Simulation summary

crystal	symmetry	system	method	εzz (z normal to the (0001) plane) [%]
AlIn2GaO6	R3, rhombohedral	(0001) in-plane biaxial strain of -4.5%	PBE	3.962